Computed values

Calculations on the reaction CH3CH(CH3)NC(CH3)(O)NCH(CH3)CH3* → iPr-amd* + O* on Cu(111) (iPr-amd: N,N'-diisopropylacetamidinate) with optB88-vdW//rev-vdW-DF2 (remark: the same calculation in rev-vdW-DF2 missed its lab check) yield an activation barrier from the adsorbed reactant of 0.02 eV.
Calculations on dissociative ionization of gaseous YH2(NH2) by electron impact to give YH2 + NH2⁺ + 2 e⁻ with CCSD(T)//ωB97X-D3(BJ) (remark: not checked against measurements) yield a thermochemical threshold energy at 0 K of 15.54 eV.
With LDA + Kubo-Greenwood on PBEsol geometries, we obtain for randomly placed Ti atoms on Al sites in AlTi3 [P63/mmc] (6.2 per 100 lattice sites, or 25% of the Al sites, atoms at rest, averaged over directions) (remark: not checked against measurements; unreliable and perhaps mostly an artifact, as the method gives even the perfect crystal a sizable resistivity; the host has few or slow carriers, so it may be off severalfold) a residual resistivity of 149 μΩ cm and a residual resistivity per defect concentration of 24 μΩ cm per % of sites.
Calculations on a shorted capacitor of tetragonal (P4mm) BaTiO3 (001) between TiN(001) electrodes (17 cation planes thick, ending in TiO2, rock-salt TiN strained to fit the film, abrupt single-domain model, planes counted from the interface that the polarization points away from) with r²SCAN+rVV10 (remark: not checked against measurements; the electrode is strained by up to 6.1%) yield a mean cation Bader charge in cation plane 7 of 2.29 e, a mean cation Bader charge in cation plane 8 of 1.56 e, a mean cation Bader charge in cation plane 9 of 2.29 e, a mean cation Bader charge in cation plane 10 of 1.56 e, a mean cation Bader charge in cation plane 11 of 2.29 e and a mean cation Bader charge in cation plane 12 of 1.56 e.